Calculated properties

Q: What does TM give for KNa$_2$H$_3$Cl$_6$ [C2/m]?
A: The electron effective mass is 0.48 m_e.

Q: What does r²SCAN+rVV10 give for SrRuFeO$_6$ [P312] (remark: doubtful: the gap is so narrow that the bands may be inverted)?
A: The electron effective mass is 3.17 m_e.

Q: What does DFT (PBEsol) give for bismuth orthoniobate [Cmc2$_1$] (remark: doubtful)?
A: The electron effective mass is 0.78 m_e.

Task: estimate the DFT (r2SCAN) result for Mg$_2$MnCdS$_2$Te$_2$ [Cm].
Answer: electron effective mass 0.25 m_e